Computed values

Crystal & Symmetry & Theory & Colour CIELAB (L*) & Colour CIELAB (a*) & Colour CIELAB (b*) & Colour CIELAB (C*) \\
\hline
MnPt$_{3}$ & I4/mmm & r2SCAN & 84 & -2 & -1 & 2 \\
TaW4Mo3 & Pmmm & r2SCAN & 80 & 2 & 1 & 2 \\
Mo3Ga8 & C2/m & r2SCAN & 77 & -1 & -1 & 1 \\
Pd12Sn3Bi & P4/mmm & r2SCAN & 85 & 0.00 & 2 & 2 \\
TbNiB$_{4}$ & I4/mmm & r2SCAN & 74 & 0.00 & 6 & 6 \\
Sb$_{3}$Se$_{2}$ & R$\bar{3}$m & r2SCAN+rVV10 & 82 & -5 & -2 & 5 \\
Ca2Pt3Al4Si & P-4m2 & r2SCAN & 86 & -8 & 6 & 10 \\
TiV$_{3}$N$_{4}$ & Pm$\bar{3}$m & r2SCAN & 79 & 2 & 10 & 10 \\
PdCu$_{5}$ & Amm2 & r2SCAN & 84 & 2 & 4 & 5 \\
TaW$_{5}$ & Cmmm & r2SCAN & 79 & 2 & 2 & 3 \\
Gd$_{2}$GaGe & Amm2 & r2SCAN & 73 & 0.00 & 0.00 & 0.00 \\
YPt$_{9}$In$_{2}$ & P4/mmm & r2SCAN & 83 & -2 & -1 & 2 \\
Cu$_{2}$PdSe$_{3}$ & C2/m & r2SCAN & 75 & 5 & 9 & 10 \\
Ba$_{2}$InGa$_{4}$Al$_{3}$ & P$\bar{4}$m2 & r2SCAN & 82 & 0.00 & -3 & 3 \\
Sc2ZrGaN & P4/mmm & r2SCAN & 79 & 0.00 & 2 & 2 \\
La$_{6}$C$_{2}$NS$_{3}$ & C2/m & r2SCAN & 53 & 1 & -3 & 4 \\
Ti$_{2}$MnPtSb$_{2}$ & R3m & r2SCAN & 74 & -2 & 0.00 & 2 \\
YRh$_{2}$GaGe & I4mm & r2SCAN & 77 & 3 & 7 & 8 \\
CaYMg$_{2}$ & P4/mmm & r2SCAN & 76 & 4 & 3 & 5 \\
Y4Pd2Ag & R-3m & r2SCAN & 73 & 4 & 13 & 14 \\
Sc$_{2}$Ni$_{2}$Al & Immm & r2SCAN & 75 & 2 & -1 & 2 \\
BaCuP & P$\bar{6}$m2 & r2SCAN & 71 & 2 & 8 & 8 \\
ScZr$_{2}$Pd$_{9}$ & P4/mmm & r2SCAN & 84 & -2 & -3 & 3 \\
MoAlSi & Fdd2 & r2SCAN & 74 & 1 & 6 & 6 \\